MgCuLaSe3 (space group Cmcm) by r²SCAN+rVV10 => magnetic moment 0.00 μ_B/atom
HfGeSi (space group Cmcm), element: Ge by PET-OMAD, harmonic (on a structure that the potential relaxed and DFT didn't) => minimum optical mode frequency at Γ from a machine-learning force field (MLFF, imaginary modes negative) 104 cm^-1, ω_max(Γ) (MLIP, no LO-TO splitting) 415 cm^-1, lowest vibrational wavenumber among modes that double the unit cell (machine-learned force field, negative when imaginary) 64 cm^-1, upper limit of the phonon spectrum predicted by an ML potential 420 cm^-1, average phonon frequency from a machine-learning interatomic potential 196 cm^-1, ω_upper/ω_lower of the lowest phonon gap (MLIP, 1 if none) 1.05
SnBaSbH (space group R3m) by HSE => calculated energy band gap 0.79 eV
Li3B2H (space group Cmcm), wavelength: 633, thickness: 10 by GGA-PBE => chroma C* 2, solar absorptance of a flat surface 58 %, daylight transmittance at a film thickness of 10 nm 66 %, bandwidth of hyperbolic dispersion 2.13 eV, polarization contrast in reflectance at 633 nm 69 points
ScSO4Cl (space group Pnma) by r²SCAN+rVV10 => magnetic moment 0.00 μ_B/atom
Zn4Be3Si3O12S (space group P-43n) by r²SCAN => high-frequency relative permittivity 3.07, wavenumber of the lowest optical phonon at the Γ point 100 cm^-1, maximum phonon frequency ω_max at Γ (with NAC) 1034 cm^-1
NaGe (sodium monogermanide) (space group Cmcm) by GGA-PBEsol => resistivity of a square wire of width 8 nm at room temperature 25.7 μΩ·cm
Tl2BaSe (space group P4/mmm) by r²SCAN+rVV10 => mean atomic volume 33.4 Å³/atom
GaCl (gallium(I) chloride) (space group Cmcm) by rev-vdW-DF2 => ΔEf -0.87 eV per atom
B2 rubidium chloride by r²SCAN+rVV10 => ΔEf -2.28 eV per atom [experiment: RbCl (Fm-3m): formation enthalpy -430.5 kJ/mol (298 K)]
GaNi3Y3 (space group Cmcm) by r²SCAN+rVV10 => mean atomic volume 18.7 Å³/atom
herzenbergite (stannous sulfide) by HSE06 with spin-orbit coupling => calculated energy band gap 1.13 eV [experiment: band gap 1.09 eV (Pnma)]